Calculated properties

Sr2Pt4Al3Ge [P-4m2, no. 115] was studied in r²SCAN, where its states at the Fermi level per eV per atom of its element (Sr 4d) equals 0.42, its states at the Fermi level per eV per atom of its element (Pt 5d) equals 0.28, its states at the Fermi level per eV per atom of its element (Al 3p) equals 0.38, its states at the Fermi level per eV per atom of its element (Ge 4s) equals 0.031 and its states at the Fermi level per eV per atom of its element (Ge 4p) equals 0.61.

Fe2Co2Al [R-3m, no. 166] was studied in r2SCAN + SOC, where its magnetic anisotropy constant equals 0.68 MJ/m³, its magnetic anisotropy energy equals 0.061 meV per magnetic atom, its magnetic anisotropy field equals 1.0 T, its magnetic hardness parameter equals 0.54, its bound on the energy product equals 573 kJ/m³ and its spin magnetisation equals 1.70 T.

Within r2SCAN+rVV10, vacancy-ordered double perovskite Rb2TeBr6 [Fm-3m] is found to have a field gradient Vzz (Rb) of 0.00 ×10²¹ V/m², a field gradient Vzz (Te) of 0.00 ×10²¹ V/m², a field gradient Vzz (Br) of 35.9 ×10²¹ V/m², a field gradient's asymmetry (Br) of 0.00, a quadrupole coupling size (Br) of 268 MHz and a highest NQR line (Br) of 134 MHz.

Within HSE06, LaTiSbO6 [Pna21, no. 33] is found to have a computed least direct gap of 4.43 eV, a computed band gap with spin-orbit coupling of 4.35 eV and a computed least direct gap with spin-orbit coupling of 4.43 eV.